DFT results

[DFT-r2SCAN] Ge at the Σ3 (112)[1-10] symmetric tilt grain boundary of bcc W, Γ = 1/0.74 atoms/nm² (remark: this method missed its lab check): ΔE_seg for the most stable segregation site, bulk W substitutional reference (negative = attractive) = -0.51 eV